Computed values

- O vacancy next to 2 substitutional Y on 2 Hf sites near the amorphous SiO2/monoclinic HfO2(001) interface, 0.7 Å from interface 1, on the monoclinic HfO2 side: TASK (remark: one site in one model; the same calculation in HSE06 missed its lab check) trap energy above the monoclinic HfO2 valence band, 0/-1 transition 5.43 eV, trap energy above the monoclinic HfO2 valence band, -1/-2 transition 5.03 eV